Simulation summary

Ca3Cu2Sn2P4 in P-3m1 by r2SCAN+rVV10 → V/N 21.6 A^3/atom
Rb11O5I in C2/m by r2SCAN+rVV10 → V/N 29.0 A^3/atom
CaMo(PO4)2 in C2/m by r2SCAN+U → V/N 12.6 A^3/atom
K2PuI4Cl2 in C2/m by r2SCAN+U → V/N 40.1 A^3/atom
Zr2Pt2GaBi in I-42d by r2SCAN → V/N 21.4 A^3/atom
VNiPt4 in C2/m by r2SCAN → V/N 14.2 A^3/atom
La3Ge4 in Cmcm by r2SCAN → V/N 25.9 A^3/atom
ZrTiIr2 in Cmcm by r2SCAN → V/N 16.7 A^3/atom